First-principles data

Cd3HgS2Se2 (Pmm2), I substituting for Se (next to 2 Cd and 2 Hg), 1 in 8 by PBE => lattice constant a 4.315 Å, lattice constant b 8.717 Å, lattice constant c 6.146 Å, mean distance from the doped site to its 4 nearest neighbours 3.070 Å, change in volume per atom 2.709 %
ordered CrAs₀.₅Sb₀.₅ (Pmn2₁) by PBEsol => lattice constant a 3.640 Å, lattice constant b 5.816 Å, lattice constant c 6.398 Å, density 7.372 g/cm³, mean distance to the nearest neighbour 2.516 Å, shortest distance between two atoms 2.465 Å
Pb₃SSeTe (P3m1), Sb replacing Te, 1 in every 4 substituted by PBE => lattice constant a 4.401 Å, lattice constant c 10.87 Å, mean distance from the doped site to its 6 nearest neighbours 3.168 Å, change in volume per atom -1.040 %
Ta₂N (tantalum heminitride) (P3̄1m) by PBEsol => lattice constant a 5.261 Å, lattice constant c 4.917 Å, density 15.89 g/cm³, mean distance to the nearest neighbour 2.137 Å, shortest distance between two atoms 2.134 Å; vs expt.: a = 5.255, c = 4.919 Å (trigonal); Ta2N (hexagonal, P63/mmc): density = 15.86 g/cm³ (theoretical (X-ray) density)
Co₂PdNi₃ (P3m1), Zn replacing Ni (site 1 of 3), biaxial ε∥ = -3% on (0001), 8.33% Zn by PBEsol => lattice constant a 2.449 Å, lattice constant c 12.49 Å, mean distance from the doped site to its 12 nearest neighbours 2.515 Å, change in volume per atom 0.505 %
WMoSe4 (P-6m2), Sb substituting for Se (next to 3 Mo), 1 in 16 by PBE+D3(BJ) => lattice constant a 3.286 Å, lattice constant c 12.79 Å, mean distance from the doped site to its 3 nearest neighbours 2.751 Å, change in volume per atom 0.605 %
La₂AgCuSb₄ (P4̄m2) by PBE => lattice constant a 4.449 Å, lattice constant c 10.54 Å, density 7.452 g/cm³, mean distance to the nearest neighbour 3.011 Å, mean distance from Ag to its 12 nearest neighbours 3.145 Å
matlockite-type SrFBr, S replacing Br, 1 in every 8 substituted by r²SCAN => lattice constant a 4.203 Å, lattice constant c 7.452 Å, mean distance from the doped site to its 9 nearest neighbours 3.207 Å, change in volume per atom -0.116 %
ordered Ge₀.₂₅Si₀.₇₅O₂ (C2/m), N replacing O (site 2 of 3), N doping level: 4.17% by PBEsol => lattice constant a 8.505 Å, lattice constant b 5.485 Å, lattice constant c 4.260 Å, mean distance from the doped site to its 3 nearest neighbours 1.836 Å, change in volume per atom 0.543 %
Ge₂BiSbS₅ (R3m) by rev-vdW-DF2 => lattice constant a 3.868 Å, lattice constant c 48.88 Å
wurtzite magnesium telluride, Br replacing Te, (0001)-oriented, in-plane biaxial strain of -0.5%, 1 of 18 sites doped by PBE => lattice constant a 4.585 Å, lattice constant c 7.543 Å, mean distance from the doped site to its 4 nearest neighbours 2.836 Å, change in volume per atom 0.184 %
Mn₂P (dimanganese phosphide) (P6̄2m), B replacing P (site 1 of 2), 1 in every 9 substituted by PBE => lattice constant a 6.028 Å, lattice constant c 3.240 Å, mean distance from the doped site to its 9 nearest neighbours 2.285 Å, change in volume per atom -1.966 %
Sn2SiGe3 (P3m1) by r²SCAN => lattice constant a 4.198 Å, lattice constant c 10.31 Å
BaTi₂Sb₂S (P4/mmm) by PBEsol => lattice constant a 4.675 Å, lattice constant c 6.494 Å
NbSn2 (Fddd), Sb substituting for Sn (site 2 of 2), 4.17% Sb by PBEsol => lattice constant a 5.619 Å, lattice constant b 9.811 Å, lattice constant c 19.06 Å, mean distance from the doped site to its 15 nearest neighbours 3.352 Å, change in volume per atom -0.134 %
Y4As3F3 (P2/m), O substituting for F (2-fold site), 16.7% O by PBE => lattice constant a 5.991 Å, lattice constant b 4.417 Å, lattice constant c 8.868 Å, mean distance from the doped site to its 2 nearest neighbours 1.993 Å, change in volume per atom -0.778 %